With HSE, we obtain for zinc-blende AlP in F-43m, cubic a theoretical VBM–CBM gap of 2.29 eV. When it is measured, the band gap is 2.43 eV.